Compound & Space group & System & Theory & net magnetic moment μ [Bohr magnetons per atom] \\
\hline
rutile-type cobalt(II) fluoride & - & - & HSEsol & 0.00 \\
VPtTe4 & P2/m & ε_biax = +2.4% in the (001) plane & GGA-PBEsol & 0.27 \\
Sr2ZrRuO6 & C2/m & - & RPBE & 0.20 \\
iron diantimonide & I4/mcm & - & optB86b-vdW & 0.00 \\